PET-MAD-S 1.6 (machine-learned potential) gives Cu3Au-type Cu₃Pd an energy relative to the I4/mmm structure of -7.36 meV/atom.
DFT-HSE06 gives RuTa₂ [P4/mmm, #123] (remark: doubtful: it includes the strain energy of another functional's geometry) an energy relative to the I4/mmm structure of 21.36 meV/atom.
DFT-PBEsol predicts that RbCuS [I4/mmm] (started as I-4m2) has an energy relative to the I4/mmm structure of 0.00 meV/atom.
MS2 predicts that Ni₃W [Pm3̄n, #223] (remark: doubtful: it includes the strain energy of another functional's geometry) has an energy relative to the I4/mmm structure of 27.00 meV/atom.
rSCAN gives indium [Cmcm, #63] (remark: doubtful: it includes the strain energy of another functional's geometry) an energy relative to the I4/mmm structure of 7.60 meV/atom.
HSE12 predicts that Ir₃Ru [Cmmm, #65] (remark: doubtful: it includes the strain energy of another functional's geometry) has an energy relative to the I4/mmm structure of 4.65 meV/atom.
HISS+SOC gives BaO2 [I41/amd] (remark: doubtful: it includes the strain energy of another functional's geometry) an energy relative to the I4/mmm structure of 1563 meV/atom.
RPA@r²SCAN gives Pt₂Ta [Cmcm, #63] an energy relative to the I4/mmm structure of 3.88 meV/atom.